Calculated properties

According to HSE06 on r2SCAN geometries, a Zn atom (bonded to 4 O; 2.41 Å from the defect) at an O vacancy holding two H (charge +2; as one H on metal and a hydroxyl; the missing O was bonded to 3 Ga; nearest metals Ga at 1.6 Å, Ga at 2.1 Å, Ga at 2.7 Å, Ga at 2.9 Å and In at 3.4 Å) in amorphous phase of InGaZnO4 (3 K/ps quench) (remark: such values missed their lab check; a learned potential made the glass; includes a lasting rearrangement of the glass) has a ⁶⁷Zn quadrupole coupling constant (C_Q) of 20.6 MHz.